{"formula": "Cs2RbSbF6", "sg": "R3", "xc": "PET-MAD-S 1.6 (machine-learned potential)", "formation energy [eV per atom]": -2.83}
{"formula": "monoclinic YSeO3F", "sg": "P21/m, No. 11", "case": "-1.5% uniaxial strain along [100]", "xc": "r²SCAN+D3(BJ)-ATM", "lowest optical phonon at the zone centre (negative if imaginary) [cm⁻¹]": 49.15, "mean electronic relative permittivity": 2.835, "long-wavelength refractive index (mean over directions)": 1.684}
{"formula": "TiRuFeGe", "sg": "F-43m", "case": "+3% uniaxial strain along [001], other dimensions held", "xc": "r²SCAN", "energy relative to the unstrained cell [meV/atom]": 13.90, "uniaxial stress, positive in tension [GPa]": 11.10}
{"formula": "orthorhombic Ag2CdSiS4", "sg": "Pmn21, No. 31", "xc": "HSE", "remark": "without LO-TO splitting", "highest zone-center phonon [cm⁻¹]": 528}
{"formula": "trigonal Zr4In2CO", "sg": "P-3m1, No. 164", "xc": "PET-OMat-S (machine-learned potential)", "volume [Å³ per atom]": 18.1}
{"formula": "monoclinic InAl3Ga2N6", "sg": "Cm, No. 8", "case": "+1.5% biaxial strain in the (001) plane", "xc": "r²SCAN", "remark": "without LO-TO splitting", "highest zone-center phonon [cm⁻¹]": 733}
{"formula": "orthorhombic SrCaIr2Fe2Si4", "sg": "C222, No. 21", "case": "on the lattice of SrCaIr2Fe2Ge4", "xc": "optB86b-vdW", "calculated band gap [eV]": 0.00}
{"formula": "Cd5ZnS5Se", "sg": "P3m1", "xc": "PET-MAD-S 1.6 (machine-learned potential)", "lowest optical phonon at the zone centre (negative if imaginary) [cm⁻¹]": 24.50, "mean lattice thermal conductivity at 300 K [W/(m K)]": 7.826, "lattice thermal conductivity across the c axis at 300 K [W/(m K)]": 8.123, "lattice thermal conductivity along the c axis at 300 K [W/(m K)]": 7.234, "mean lattice thermal conductivity at 300 K with a single isotope of each element [W/(m K)]": 8.140}
{"formula": "Mn2CoSn3", "sg": "Cmmm", "xc": "WC", "remark": "doubtful: the result may owe much to the strain of another method's geometry", "density of states within about 0.2 eV of the Fermi level [states/eV per atom]": 0.935, "spin polarisation near the Fermi level [%]": -23.43, "largest spin moment on one atom [μB]": 2.511}
{"formula": "tetragonal Nb3IrNi2", "sg": "P4/mmm, No. 123", "xc": "MS0", "formation energy [eV per atom]": -0.27}
{"formula": "tetragonal Ti2W", "sg": "I4/mmm, No. 139", "case": "-1.5% biaxial strain in the (001) plane", "xc": "GGA-PBEsol", "remark": "without LO-TO splitting", "highest zone-center phonon [cm⁻¹]": 272}
{"formula": "cubic CaAuAgIn", "sg": "F-43m, No. 216", "xc": "r²SCAN", "volume [Å³ per atom]": 21.3}
{"formula": "monoclinic YCuS2", "sg": "P2/m, No. 10", "xc": "GGA-PBEsol", "lowest optical phonon at the zone centre (negative if imaginary) [cm⁻¹]": 91.59}
{"formula": "Cd2Hg3S3Se2", "sg": "Imm2", "xc": "HSE12s", "calculated band gap [eV]": 0.83}
{"formula": "CdZnO2", "sg": "P-4m2", "xc": "PET-OMAD-S (machine-learned potential)", "elastic constant C44 [GPa]": 37.00, "Poisson's ratio (Hill average)": 0.399, "longitudinal speed of sound in a polycrystal [km/s]": 4.983, "transverse speed of sound in a polycrystal [km/s]": 2.042, "elastic Debye temperature [K]": 286.8}
{"formula": "hexagonal TiAu5", "sg": "P-62m, No. 189", "xc": "revTPSS", "formation energy [eV per atom]": -0.21}